{"formula": "Co5CuGa4", "sg": "P4/mmm", "xc": "BEEF-vdW", "net magnetic moment [μB/atom]": 0.10}
{"formula": "monoclinic Al2PAs", "sg": "C2/m", "xc": "r²SCAN", "density of states within about 0.4 eV of the Fermi level [states/eV per atom]": 0.168}
{"formula": "orthorhombic V2O5", "sg": "Pmmn", "case": "(100) slab, film 3.5 angstroms in thickness", "xc": "r2SCAN+D3(BJ)-ATM", "electron affinity [eV]": 5.21, "experiment": "V2O5 (Pmmn): electron affinity 6.46 eV"}
{"formula": "cubic VZr3N4", "sg": "Pm-3m", "xc": "r²SCAN", "remark": "not the ground state", "net magnetic moment [μB/atom]": 0.33}
{"formula": "211 MAX phase AlNb2C", "xc": "r2SCAN+D3(BJ)-ATM+SOC", "density of states within about 0.4 eV of the Fermi level [states/eV per atom]": 0.340}
{"formula": "rhombohedral GaIn3P2Sb2", "sg": "R3m", "case": "(11-20) slab, film 8.6 angstroms in thickness", "xc": "r²SCAN", "surface energy [J/m2]": 0.51}
{"formula": "tetragonal Rh5Sc2B2Si", "sg": "P4/mbm", "xc": "GGA-PBEsol", "density of states within about 0.4 eV of the Fermi level [states/eV per atom]": 0.271}
{"formula": "ScNi", "case": "(110) film, about 9 Å thick, with Pd for the outermost Ni", "xc": "r²SCAN", "work function [eV]": 3.72}
{"formula": "cubic AlCuIrHf", "sg": "F-43m", "case": "(110) slab, film 8.8 angstroms in thickness", "xc": "r2SCAN+SOC", "density of states within about 0.2 eV of the Fermi level [states/eV per atom]": 0.548}
{"formula": "cubic RuRb2I6", "sg": "Fm-3m", "case": "(111) slab, film 12.7 angstroms in thickness", "xc": "r²SCAN", "net magnetic moment [μB/atom]": 0.22}
{"formula": "hexagonal GeO2", "case": "(10-11) slab, film 6.9 angstroms in thickness", "xc": "HSE", "mean distance to the nearest neighbour [Å]": 1.702, "distance between the film's outermost nuclei [Å]": 5.518, "shortest distance between two atoms [Å]": 1.625}
{"formula": "monoclinic BiCoLa2Ca", "sg": "P2/m", "case": "Ba replacing La, 1/12 substitution", "xc": "HSE", "density of states within about 0.4 eV of the Fermi level [states/eV per atom]": 0.459}
{"formula": "monoclinic AgPdSr2", "sg": "P21/m", "case": "(010) slab, film 9.2 angstroms in thickness", "xc": "GGA-PBEsol", "surface energy [J/m2]": 0.70}
{"formula": "rhombohedral SnAu5", "sg": "R32", "case": "Cu replacing Au (next to 10 Au and 2 Sn), 1/20 substitution", "xc": "DFT-LDA", "remark": "doubtful: it includes the strain energy of another functional's geometry", "substitution energy [eV]": 0.17}
{"formula": "Y3NiTe", "sg": "P21/m", "xc": "MACE-MPA-0 (machine-learned potential)", "formation energy [eV/atom]": -0.73}
{"formula": "tetragonal Al5Ru", "sg": "I4/mcm", "xc": "PBEsol+DMFT", "largest lasting moment of a d shell in the paramagnet [μB]": 0.046, "largest instantaneous moment of a d shell [μB]": 1.353}
{"formula": "orthorhombic In3Zn3Zr2", "sg": "Pmmm", "case": "Hf replacing Zr, 1/8 substitution", "xc": "DFT-LDA", "remark": "doubtful: it includes the strain energy of another functional's geometry", "substitution energy [eV]": 0.48}
{"formula": "L21 GaMnCo2", "case": "(110) slab, film 4.0 angstroms in thickness", "xc": "GGA-PBEsol", "density of states within about 0.2 eV of the Fermi level [states/eV per atom]": 1.268, "spin polarisation near the Fermi level [%]": -26.28, "largest spin moment on one atom [μB]": 3.063}
{"formula": "AlAg", "case": "slab model of the (100) surface, slab thickness ca. 9 Å, Miller indices {110} in the underlying cubic lattice, In substitution at the outermost Al positions", "xc": "DFT-LDA", "work function [eV]": 4.18}
{"formula": "monoclinic Hf4Zn3MgN8", "sg": "C2", "xc": "GGA-PBEsol", "remark": "doubtful: it relaxed to a cell whose proportions differ from the given one's by over 8%", "onset of strong absorption (10 per μm) [eV]": 3.437, "reflectance at 589 nm [%]": 22.78, "refractive index at 589 nm": 2.826, "extinction coefficient at 589 nm": 0.000, "refractive index at 193 nm": 2.033, "extinction coefficient at 193 nm": 2.312}
{"formula": "TiPtCu4", "sg": "F-43m", "case": "Ta substituting for Ti, 1 in 4", "xc": "HISS", "density of states within about 0.4 eV of the Fermi level [states/eV per atom]": 0.273}
{"formula": "rhombohedral NbTa5Hf2C8", "sg": "R3m", "case": "Zr replacing Hf (site 2 of 2), 16.7% Zr-doped", "xc": "r²SCAN", "density of states within about 0.4 eV of the Fermi level [states/eV per atom]": 0.276}
{"formula": "monoclinic SnVS2Se2", "sg": "P2/m", "case": "isolated sheet, 1-layer-thick film", "xc": "vdW-DF-C09", "density of states within about 0.2 eV of the Fermi level [states/eV per atom]": 0.524, "spin polarisation near the Fermi level [%]": 56.85, "largest spin moment on one atom [μB]": 0.934}
{"formula": "tetragonal Ir2BaB2", "sg": "I4/mmm", "case": "neutral B monovacancy, 25-atom supercell, elemental reference states", "xc": "GGA-PBEsol", "formation energy [eV]": 2.08}
{"formula": "monoclinic Sn3SiGe2N8", "sg": "Cm", "xc": "SevenNet-l3i5+D3(BJ) (machine-learned potential)", "volume [Å³/atom]": 11.5}
{"formula": "Rb2PdAgF6", "sg": "I4/mmm", "case": "neutral Rb vacancy, 30-atom cell", "xc": "GGA-PBEsol", "density of states within about 0.4 eV of the Fermi level [states/eV per atom]": 0.279}
{"formula": "monoclinic SnTiHfS6", "sg": "Cm", "xc": "r2SCAN+rVV10", "hole mass (harmonic mean over directions) [m_e]": 0.889}
{"formula": "Ca3InO", "sg": "Pm-3m", "xc": "r2SCAN+D3(BJ)", "volume [Å³/atom]": 22.7}
{"formula": "Co4Se4Br3Cl", "sg": "P1", "xc": "r2SCAN+rVV10", "computed band gap [eV]": 0.99}
{"formula": "tetragonal MoV5Si2", "sg": "P-4m2", "case": "Fe replacing vanadium (site 1 of 2), 1/20 substitution", "xc": "r²SCAN", "density of states within about 0.4 eV of the Fermi level [states/eV per atom]": 0.876}
{"formula": "hexagonal Au2Nb", "sg": "P6/mmm", "case": "Li replacing Au, 1/18 substitution", "xc": "HSE", "substitution energy [eV]": -0.26}
{"formula": "monoclinic Si11Ge", "sg": "C2", "xc": "r²SCAN", "mean distance from Ge to its 4 nearest neighbours [Å]": 2.413, "mean distance from Si to its 4 nearest neighbours [Å]": 2.381}